Calculated properties

crystal; symmetry; method; lattice constant a [Å]; lattice constant b [Å]; lattice constant c [Å]; density [g/cm³]; mean distance to the nearest neighbour [Å]; mean distance from Cd to its 2 nearest neighbours [Å]
CdTiCSe; Pmm2, #25; GGA-PBE; 3.550; 3.968; 5.719; 5.180; 2.190; 2.253